{"compound": "Cd2SiGePAs3", "space_group": "P1", "method": "r2SCAN+D3(BJ)-ATM", "formation energy [eV/atom]": -0.18}